Simulation summary

Task: estimate the LDA result for chalcopyrite MgSnP2.
Answer: V/N 24.2 Å³ per atom

Q: What does HSE06 give for Ca2 N4 Sn1 Zr1 [#10] (at 2 GPa)?
A: The min. optical phonon freq. at Γ (imag. as negative) is 101.7 cm-1.

Task: estimate the SevenNet-l3i5 (machine-learned potential) result for F6 Sr1 Te1 [#12] (remark: doubtful).
Answer: G_Hill 16.92 GPa, VRH Young's modulus 44.48 GPa, VRH Poisson's ratio 0.315, polycrystalline longitudinal sound velocity 4.625 km s⁻¹, vt (polycrystal) 2.405 km s⁻¹ and elastic-constant Debye temperature TD 280.3 K

Task: estimate the GGA-PBEsol result for Cu2 Mo1 Ni1 [#123].
Answer: second-order elastic constant C44 51.64 GPa